Computed values

| Formula | Case | Method | Remark | net Ni growth per cycle at 300 °C [atoms/nm²] | net Si growth per cycle at 300 °C [atoms/nm²] | net Ni growth per cycle at 400 °C [atoms/nm²] | net Si growth per cycle at 400 °C [atoms/nm²] |
|---|---|---|---|---|---|---|---|
| thermal ALD of Ni2Si on Ni-terminated δ-Ni2Si(100) (axes b < a < c) from NiCp2, then SiH3Cl | doses: 10 Pa for 2 s then 100 Pa for 10 s, with 5 s purges | a mean-field microkinetic model on rev-vdW-DF2 (worse than guessing on published processes) | this model missed its lab check; the model has no sink for the precursor's carbon, so any that stays limits growth; saturation is unsure, as dense layers rebuild the surface; no growth of Ni2Si, with solid SiC favoured; that may be false, as this functional puts deposition too far uphill | 0.00 | 0.00 | 0.00 | 0.00 |